DFT results

GGA-PBEsol gives a neutral plutonium-site vacancy in B4 Os1 Pu1 in Cmmm, no. 65 (24-atom cell) (remark: not the ground state) a mean outward shift of the defect site's first shell of neighbours of -0.026 Å and a largest shift of a host atom of 0.124 Å.
HSE predicts that sulfur substituting for nitrogen in Ge1 In1 N2 Ti4 in P6̄m2, no. 187 (1 in 8) has a density of states within about 0.4 eV of the Fermi level of 0.467 states/eV per atom.
GGA-PBEsol predicts that Ga1 Ru2 Sc4 Zn1 in R3̄m, no. 166 has a theoretical band gap of 0.00 eV.
TASK predicts that scandium substituting for tantalum in orthorhombic LaTaO₄ (1 in 4) has a net spin moment of the cell of 2 μB and a largest spin moment on one atom of 0.714 μB.
HSE predicts that a neutral copper antisite on the tin site in Cu2 Sn1 Zr1 in P6₃/mmc, no. 194 (32-atom cell, from the pure elements) (remark: doubtful: it includes the strain energy of another functional's geometry) has a formation energy of 0.64 eV.
PET-MAD-S 1.6 (machine-learned potential) gives MgScCu4 in F-43m a formation energy of -0.23 eV per atom.
SevenNet-0 (machine-learned potential) predicts that Mg4 Mo1 N8 W3 in Imm2, no. 44 has a bulk modulus of 248 GPa.
LAK predicts that In1 Rh2 V2 in I4/mmm, no. 139 (remark: doubtful: the average over energy may be far from the value at the Fermi level itself, and can even change the other way) has a density of states within about 0.4 eV of the Fermi level of 0.713 states/eV per atom.
optB88-vdW gives NaCl-type ScS a density of states within about 0.4 eV of the Fermi level of 0.577 states/eV per atom.
GGA-PBEsol gives Ag4 Ba3 La1 in P4/mmm, no. 123 a formation energy of -0.20 eV per atom.
PET-OMat-S (machine-learned potential) gives tin substituting for tellurium in B3 BeTe (1 in 27) a substitution energy of 3.29 eV.
HSE gives the (11-20) surface of CsNaCd2Sb2 in P-3m1 (4.8 Å film) (remark: doubtful: this k-mesh is coarse for a metal) an ionization potential of 3.87 eV.
HSE predicts that ZrTa7Al4C4 in Cm has a density of states within about 0.4 eV of the Fermi level of 0.259 states/eV per atom.
GGA-PBEsol gives titanium substituting for cobalt in C15 TaCo₂ in Fd3̄m, no. 227 (1 in 16) a density of states within about 0.4 eV of the Fermi level of 1.342 states/eV per atom, a net spin moment of the cell of 0.017 μB and a largest spin moment on one atom of 0.003 μB.
HISS+SOC gives a sheet of Bi2STeI2 in Pm (2 layers) (remark: doubtful) an electron affinity of 5.99 eV.
mBEEF predicts that Cu1 F6 Pt1 in P1̄, no. 2 has a largest spin moment on one atom of 0.780 μB.
MACE-MPA-0+D3(BJ) (machine-learned potential) predicts that chlorine substituting for sulfur in Hf1 S2 Se6 Sn3 in P2/m, no. 10 (1 in 4) has a substitution energy of -0.80 eV.
HSE predicts that a neutral interstitial helium atom in Al1 Nb2 Sb3 in P4̄m2, no. 115 (24-atom cell) has a density of states within about 0.4 eV of the Fermi level of 0.179 states/eV per atom.
BLYP predicts that CaZnPH in P63mc has a mean electron effective mass of 0.43 electron masses.
PBEsol+D3(BJ) gives a neutral interstitial lithium atom in Ca1 O4 Sb2 in C2/m, no. 12 (28-atom cell, from the pure elements) a formation energy of -0.27 eV.
r²SCAN gives the (1 0 0) surface of Sc1 Sn1 Sr1 in P4/nmm, no. 129 (11.9 Å film) a theoretical band gap of 0.00 eV.
r²SCAN+SOC predicts that ordered Ge₀.₁₂₅Si₀.₈₇₅ in R3m, no. 160 has a theoretical widest gap near the Fermi level of 0.691 eV and a theoretical gap between filled and empty levels of 0.691 eV.
GGA-PBEsol gives As1 Sc5 Se4 in Immm, no. 71 (remark: without LO-TO splitting) a highest zone-center phonon frequency of 265 cm⁻¹.
GGA-PBEsol predicts that Ba2 Br1 Cl1 Cu1 O2 in Fmm2, no. 42 (remark: doubtful: it relaxed to a cell whose proportions differ from the given one's by over 8%) has a volume of 20.3 Å³ per atom.